Crystal, System, Theory, Remark, "Core-level C 1s binding-energy shift (relative to C bonded to 2 H, C and Ga in gaseous GaEt3) [eV]"
"dehydrated a-SiO2 (strained, exposed Si sites, 1.4 free OH nm⁻²)", "C atom (in C2H5; bonded to 2 H and C, and to Si of the surface) of reacted GaEt3 (split into C4H10Ga (on O) and C2H5 (on Si)), surface coverage 0.69 nm⁻²", HSE06 ΔSCF on r2SCAN+rVV10 geometries, "not checked against measurements; one small patch, and a learned potential made the glass; the surface is metastable, as it has a lower form; other products may be lower", 0.87